DFT results

SCAN predicts that rhombohedral ordered AlP0.25As0.5Sb0.25 [R3m, #160] (+3% [0001] uniaxial strain) has an E_strain of 8.270 meV per atom and a uniaxial stress (tension positive) of 3.953 GPa.